First-principles data

Ba4BiTe2I in I4/mmm by TPSS (remark: doubtful) => electron effective mass m* 0.33 m₀
Sr4SbTe2Cl in I4/mmm, tetragonal by GLLB-SC (remark: doubtful) => electron effective mass m* 0.41 m₀
Au3VS3Se in R3m by LDA+U => electron effective mass m* 0.59 m₀
Sn5SSe2Te2 in R3m, rhombohedral by HSE06 => electron effective mass m* 0.19 m₀
trilithium antimonide in Immm, orthorhombic by LDA (remark: doubtful) => electron effective mass m* 0.38 m₀
ordered SrS0.25Se0.75 in P4/mmm, tetragonal by LDA (remark: doubtful) => electron effective mass m* 0.36 m₀
KBrCl2 in R-3m, rhombohedral by PBEsol => electron effective mass m* 1.11 m₀
Cs2Sn2Br5I in Amm2 by EV93 => electron effective mass m* 0.21 m₀
barium cadmium fluoride (BaCd2F6) in Immm, orthorhombic by r2SCAN+rVV10 => electron effective mass m* 0.47 m₀
potassium lead tin arsenide (K2PbSnAs2) in P3m1, trigonal by TASK => electron effective mass m* 0.15 m₀
Sn3HfS6Se2 in C2/m, monoclinic by PBEsol (remark: doubtful: the gap is so narrow that the bands may be inverted) => electron effective mass m* 0.40 m₀
thallium gallium aluminum phosphide (TlGa4AlP6) in P3m1, trigonal by LDA (remark: doubtful) => electron effective mass m* 0.26 m₀
Mg2Cd4STe5 in P3m1, trigonal by r2SCAN+D3(BJ)-ATM => electron effective mass m* 0.14 m₀
BiCa4Te2Br in I4/mmm, tetragonal by r²SCAN (remark: doubtful) => electron effective mass m* 0.38 m₀
gallium selenide (Ga2Se5) in C2/m, monoclinic by HSE06+D3(BJ) => electron effective mass m* 0.20 m₀
SnB2TiSe6 in R-3, rhombohedral by revTPSS => electron effective mass m* 0.35 m₀